* α-cristobalite SiO2(101) with 4.9 single silanols per nm², N atom (in C10H24MoN3; bonded to 2 C and Mo) of the adsorbed product of the step O-H* + Mo(NtBu)2(NMe2)2 → O-Mo(NtBu)2(NMe2)* + HNMe2, coverage 0.61 per nm²: r²SCAN+rVV10 (remark: the product may have lower forms) length of the N–C bond 1.45 Å, length of the N–Mo bond 1.94 Å, vertical offset Δz from the highest non-H atom of the pre-adsorption surface 2.1 Å